Computed values

Au₂SnSb (gold tin antimonide) in No. 166, -0.75% biaxial strain in the (11-20) plane by PET-OMat-S (machine-learned potential) (remark: without LO-TO splitting) → highest optical phonon frequency at Γ 126 1/cm
MgGa₂PbN₄ (magnesium gallium lead nitride) in No. 121 by r²SCAN (remark: without LO-TO splitting) → highest optical phonon frequency at Γ 612 1/cm
SnTe₂ (tin telluride) in No. 166 by rVV10 (remark: without LO-TO splitting) → highest optical phonon frequency at Γ 148 1/cm
Ta₆C₅ (tantalum carbide) in No. 12 by PET-OMAD-S (machine-learned potential) (remark: without LO-TO splitting) → highest optical phonon frequency at Γ 714 1/cm
RbCsHgTe (rubidium cesium mercury telluride) in No. 216 by PET-OMat-S (machine-learned potential) (remark: without LO-TO splitting) → highest optical phonon frequency at Γ 66 1/cm
layered LiNbO₂, -1% biaxial strain in the (10-10) plane by PBEsol (remark: without LO-TO splitting) → highest optical phonon frequency at Γ 713 1/cm
Si3Ge7 in R3m by PET-OMAD-S (machine-learned potential) (remark: without LO-TO splitting) → highest optical phonon frequency at Γ 466 1/cm
Ta3W4Mo in Pmm2 by PET-OMAD-S (machine-learned potential) (remark: without LO-TO splitting) → highest optical phonon frequency at Γ 250 1/cm
NaLiCdTiO₄ in No. 82 by r²SCAN (remark: without LO-TO splitting) → highest optical phonon frequency at Γ 736 1/cm
Cu₂GeSe₂Te in No. 44 by PBEsol (remark: without LO-TO splitting) → highest optical phonon frequency at Γ 258 1/cm
Ge11C in P3m1 by PBEsol (remark: without LO-TO splitting) → highest optical phonon frequency at Γ 605 1/cm
W-Mo-Pt compound W₂MoPt in No. 123 by PBEsol (remark: without LO-TO splitting) → highest optical phonon frequency at Γ 222 1/cm